| formula | case | theory | remark | quadrupole coupling C_Q of ¹⁷O [MHz] |
|---|---|---|---|---|
| amorphous InGaZnO4 | O atom (bonded to 2 In and 2 Ga at 1.84 to 2.33 Å), defect-free, quenched sample 6 | LAK on r2SCAN geometries | such values missed their lab check; a learned potential made the glass | -3.32 |